Ti5Mn4In (space group P4/mmm) by r2SCAN meta-GGA → real part of the dielectric function at 633 nm 8.5, imaginary permittivity ε″ at 633 nm 25
ZrCoRu2B (space group P4/mmm) by r2SCAN meta-GGA → real part of the dielectric function at 633 nm 17, imaginary permittivity ε″ at 633 nm 19
Zr2Ni4AlSb (space group P-3m1) by r2SCAN meta-GGA → real part of the dielectric function at 633 nm 14, imaginary permittivity ε″ at 633 nm 16
LaAg2SnGe (space group I4mm) by r2SCAN meta-GGA → real part of the dielectric function at 633 nm 4.0, imaginary permittivity ε″ at 633 nm 16
LuCuGa2 (space group Cmcm) by r2SCAN meta-GGA → real part of the dielectric function at 633 nm 2.7, imaginary permittivity ε″ at 633 nm 27
Mg3IrAl3Ge2 (space group P-62m) by r2SCAN meta-GGA → real part of the dielectric function at 633 nm 9.3, imaginary permittivity ε″ at 633 nm 17
Y6TeSe5 (space group C2/m) by r²SCAN+rVV10 → real part of the dielectric function at 633 nm -5.4, imaginary permittivity ε″ at 633 nm 3.8
RhCu3Al6 (space group Pnnm) by r2SCAN meta-GGA → real part of the dielectric function at 633 nm 3.6, imaginary permittivity ε″ at 633 nm 23
Sr3MgAl (space group Cmcm) by r2SCAN meta-GGA → real part of the dielectric function at 633 nm -5.4, imaginary permittivity ε″ at 633 nm 7.4
TiPd14Ag (space group P4/mmm) by r2SCAN meta-GGA → real part of the dielectric function at 633 nm -15, imaginary permittivity ε″ at 633 nm 24
Sr2ZnIn4Ga3 (space group P-4m2) by r2SCAN meta-GGA → real part of the dielectric function at 633 nm -0.88, imaginary permittivity ε″ at 633 nm 28
Nb2VIr (space group Ama2) by r2SCAN meta-GGA → real part of the dielectric function at 633 nm -4.6, imaginary permittivity ε″ at 633 nm 40